Calculated properties

NbTi2N4 in Cmmm, (021)-oriented surface
functional: DFT (PBEsol)
surface energy γ: 1.27 J m⁻²

Ba3Y2Ge2Se4 in R-3m
functional: r2SCAN+rVV10
ρ_calc: 5.43 g/cc
decomposition energy (negative if stable): 101 meV atom⁻¹
atomisation energy per atom: 4.93 eV per atom
density of states at the Fermi energy: 0.25 per eV per atom

Ta2O3F3 in Pmna
functional: r2SCAN meta-GGA
remark: the magnetic order is undecided
maximum local magnetic moment: 0.15 μB
spontaneous magnetization: 0.00 T
modulus of the electron spin polarization P(E_F): 0.00 %
energy by which FM order is favored over the best competing order: -10.5 meV per magnetic atom

HgCuK2SiAs3 in Pm
functional: r2SCAN+rVV10
formation energy per atom: -0.24 eV per atom

Sn3Ti8Sr4BaO24 in Pmm2
functional: a learned potential, on a structure that the potential relaxed and DFT didn't
equilibrium volume V_0 from ML force field relaxation only (no DFT relaxation): 12.35 A^3/atom
MLIP formation energy (MLIP-relaxed structure, no DFT relaxation): -3.094 eV per atom
ΔE_MLIP vs. competing phases (MLIP-relaxed, not DFT-relaxed): 38 meV atom⁻¹

AlNOF4 in Cmcm
functional: r2SCAN+rVV10
formation energy per atom: -2.45 eV per atom

Ba3LaAlSiO8 in Pc, temperature: 300
functional: Boltzmann equation in r2SCAN
Tr(κ_L)/3 at 300 K from DFT (r2SCAN) and the Boltzmann transport equation: 1.03 W/(m·K)
lattice contribution to the thermal conductivity along the least conducting axis at 300 K, calculated by solving the BTE with the r²SCAN functional: 0.87 W/(m·K)
ratio of κ_L in the most conductive direction to that in the least conductive at 300 K (Boltzmann transport, r²SCAN): 1.35
r2SCAN average phonon linewidth-to-frequency ratio at 300 K: 4.7 %
ratio of coherence conductivity κ_c to total lattice thermal conductivity κ_L at 300 K (BTE with the r2SCAN functional): 37.61 %

Cu9Cd3SnSb3Se13 in R3
functional: HSE06 hybrid DFT
calculated band-gap energy: 1.76 eV

Hf4ScN4 in I4/m, (310)-oriented surface
functional: r2SCAN meta-GGA
surface energy γ: 1.67 J m⁻²

Gd2Mo3O12 in C2/c
functional: r2SCAN meta-GGA
incompressibility: 76 GPa

Fe2Ga5Al in P21, temperature: 300
functional: Boltzmann equation in PET-MAD, on a structure that the potential relaxed and DFT didn't
MLIP-BTE fraction of phonon thermal conductivity arising from intermode tunneling at 300 K: 5.30 %
τ_4ph⁻¹/τ_tot⁻¹ for heat-carrying phonons at T = 300 K (machine-learned potential, Boltzmann equation): 5.3 %
cutoff MFP giving half of the total lattice thermal conductivity at 300 K by the BTE with a machine-learned force field: 49.6 nm
a-axis lattice thermal conductivity at 300 K (BTE, machine-learned potential): 4.10 W/(m·K)
bb component of the lattice thermal conductivity tensor at 300 K (BTE with MLIP force constants): 4.18 W/(m·K)
c-axis lattice thermal conductivity at 300 K from the Boltzmann transport equation with a machine-learned potential: 3.78 W/(m·K)

NbTi4CN4 in P6_3mc
functional: anisotropic Eliashberg theory in r2SCAN
anisotropic Eliashberg T_c (r2SCAN): 15.3 K

Pt3VTaMgGe3 in Cm
functional: r2SCAN meta-GGA
total magnetic moment per atom: 0.00 Bohr magnetons per atom

LaAsS in Pnma, temperature: 900, bands: hse06, carriers: electrons, doping: 19
functional: AMSET without the carriers' screening of phonons (r2SCAN's bands fitted to HSE06's, with spin-orbit coupling)
μ_n at 900 K from AMSET: 43 cm² V⁻¹ s⁻¹
second-best-axis μ_n at 900 K computed with AMSET: 26 cm² V⁻¹ s⁻¹
relative contribution of polar optical phonons to electron scattering in the pure crystal at 900 K: 90 %
inverse electron lifetime due to polar phonons in the impurity-free crystal at 900 K: 123.3 per ps
AMSET-calculated mobility at 900 K for an electron concentration of 10¹⁹ cm⁻³: 40 cm² V⁻¹ s⁻¹
electrical conductivity σ calculated with AMSET for 10¹⁹ cm⁻³ electron doping at 900 K: 66 S/cm

ZnNH2F in Pna2_1
functional: r2SCAN meta-GGA
mean atomic volume: 9.8 A^3/atom

orthorhombic rhenium dioxide
functional: r2SCAN+rVV10
ρ_calc: 11.70 g/cc
decomposition energy (negative if stable): -112 meV atom⁻¹
atomisation energy per atom: 6.26 eV per atom
experiment: density 11.4 g/cm³ (orthorhombic)

Al3Cu2Pr in P6/mmm
functional: DFT (PBEsol)
formation energy per atom: -0.44 eV per atom

Ga2In6Sr3BaGe15 in R3, (10-11)-oriented surface
functional: r2SCAN meta-GGA
surface energy γ: 0.67 J m⁻²

BiScTe3 in C2/c, temperature: 600, bands: hse06, carriers: holes, doping: 19
functional: phonons at Γ and the response to a field (r2SCAN+D4)
static dielectric constant used in AMSET: 45.0
effective phonon energy for polar optical scattering: 15 meV

TaW2As3 in P-6m2
functional: r2SCAN+rVV10
incompressibility: 209 GPa

GaAlP2 in P-4m2, temperature: 300, mass of: Al, mass: 69.7
functional: Boltzmann equation in the hybrid HSE06, with Al's mass set to 69.7
off-diagonal share of the phonon thermal conductivity at 300 K in an HSE06 BTE calculation with the mass of one atomic species changed: 0.00 %
relative contribution of four-phonon processes to the scattering of heat-carrying modes at 300 K, from the HSE06 Boltzmann transport equation with the atomic mass of one element modified: 17.0 %
median mean free path for heat conduction at 300 K from the phonon Boltzmann equation with HSE06 and a modified mass for one element: 898.1 nm
κ_lat(300 K) along the a axis from the BTE with HSE06 force constants and mass substitution on one element: 111.24 W/(m·K)
b-axis lattice thermal conductivity κ_lat at 300 K with mass substitution on one element (HSE06, phonon BTE): 111.24 W/(m·K)
lattice thermal conductivity along the c axis at 300 K (BTE, HSE06) with the atomic mass of one element altered: 109.64 W/(m·K)

TcNb9Hf2 in P4/mmm
functional: linear response in PBEsol
λ: 1.24

molybdenum trioxide (MoO3) in P2/c, wavelength: 193
functional: HSE06 with independent particles, at long wavelengths
long-wavelength refractive index (HSE06-IPA): 2.27
static-limit birefringence Δn(0) at the HSE06 independent-particle level: 0.191
experiment: MoO3 (Pnma): refractive index 2.3

C15 Fe2Y
functional: r2SCAN meta-GGA
mean atomic volume: 16.6 A^3/atom

GdTiMoO6 in P21/m
functional: r2SCAN+U
mean atomic volume: 11.8 A^3/atom

BiCs4Sb3 in P-1, (101)-oriented surface
functional: r2SCAN meta-GGA
surface energy γ: 0.14 J m⁻²

LuAuGe in F-43m
functional: r2SCAN meta-GGA
G-modulus: 40 GPa
elastic modulus (E): 105 GPa

InGeSiP in Pmm2
functional: r2SCAN+rVV10
total magnetic moment per atom: 0.00 Bohr magnetons per atom

AuCa2P in Fm-3m
functional: r2SCAN meta-GGA
formation energy per atom: -1.04 eV per atom

Co20TaHf2B6 in Fm-3m
functional: r2SCAN meta-GGA
total magnetic moment per atom: 0.85 Bohr magnetons per atom

ordered Ag4Br0.5Cl0.5 in P4/nmm
functional: rev-vdW-DF2
mean atomic volume: 20.0 A^3/atom

Fe2CoNi in P4/mmm, (102) surface
functional: r2SCAN meta-GGA
work function φ: 4.78 eV